compound & case & functional & remark & result \\
\hline
Si(100)-(2×1), with one NH2 and one H on each dimer, and every NH2 on the same side of the row & etch step (*Si)2(*SiH)Si(NH2) + HCl(g) → (*Si)2SiCl(NH2) + *SiH2 (HCl breaking the Si-Si dimer bond), 1.18 nm² cell & r²SCAN+rVV10 & - & Si-Cl distance at the transition state (a bond that the reaction forms) 3.23 Å; Si-H distance at the transition state (a bond that the reaction forms) 1.75 Å; scissile Cl–H bond length in the transition structure 1.79 angstrom; TS bond distance of the Si–Si bond cleaved in the reaction 2.88 angstrom; lower bound on the wavenumber of the unstable (imaginary) mode at the TS 706 1/cm \\
α-cristobalite SiO2(101) with 4.9 single silanols per nm² & etch step (*O)Si(CH3)3 + HCl(g) → *OH + SiCl(CH3)3(g) (HCl breaking the last Si-O back bond), 1.63 nm² cell & r²SCAN+rVV10 & - & Si-Cl distance at the transition state (a bond that the reaction forms) 2.53 Å; O-H distance at the transition state (a bond that the reaction forms) 0.98 Å; scissile Cl–H bond length in the transition structure 2.15 angstrom; scissile Si–O bond length in the transition structure 2.21 angstrom \\
unpassivated Rh(111) surface & reaction SiH2Cl* → SiH2* + Cl* (further dissociation; following SiH2Cl2 → SiH2Cl* + Cl*; the grafted Si is bonded to three Rh of the surface), 0.99 nm² cell & r²SCAN+rVV10 & r2SCAN+rVV10's magnetism here may be an artefact & d(Si–Cl) at the TS (bond cleaved) 2.69 angstrom; ν$_{i}$(TS), lower bound 93 1/cm \\
clean (110) facet of W & reaction SiMe2Cl2 → SiC2H6* + Cl* + Cl* (in which further bonds part too; SiMe2Cl2 = dichlorodimethylsilane), 1.13 nm² cell & r²SCAN+rVV10 & - & d$_{TS}$(Si–Cl) of the bond cleaved in the reaction 2.16 angstrom; lower bound for the imaginary normal-mode frequency of the first-order saddle point 168 1/cm; ZPE correction to E$_{TS}$ (reference: separated reactants) -0.02 eV \\